DFT results

[rev-vdW-DF2] cyclo[C(CH₂CH₃)(SiH₃)CHCHCHCH] adsorbate on Ni-terminated Ni₂Si(100) in the δ phase (setting with b < a < c): shortest bond from adsorbate Si to surface Ni = 2.25 Å, shortest bond from adsorbate H to surface Ni = 1.56 Å, shortest bond from adsorbate C to surface Ni = 2.06 Å, longest C-C bond length within the adsorbate = 1.57 Å, C-Si bond length within the adsorbate = 1.92 Å, longest Si-H bond length within the adsorbate = 1.78 Å
[vdW-DF2] SiH₃Cl on the bare NiAl(110) surface, molecular adsorption, coverage 1.08 nm⁻² (remark: partly dissociated, with a bond stretched by over 18%; at best metastable, as a reacted form is lower in r2SCAN+rVV10): shortest bond from adsorbate Si to surface Ni = 2.37 Å
[RPBE] SiH₃ adsorbed on a bare NiSi(010) slab, Pnma convention with the shortest lattice constant along b, molecular adsorption, coverage 0.89 nm⁻² (remark: the thin slab distorts; the surface is metastable, as it has a lower form; at best metastable, as a reacted form is lower in r2SCAN+rVV10): shortest bond from adsorbate Si to surface Ni = 2.36 Å